Simulation summary

We ran r2SCAN on HSE06 geometries on an interstitial Y atom in Si (charge +1, spin 1, about C3v symmetry, nucleus: Si with 4 Si at 2.34 to 2.36 Å, 4.55 Å from the atom with the most spin, mean of 6 alike) (remark: the ground state is unsure) and found that its Voronoi spin population of the atom is 0.011 electrons.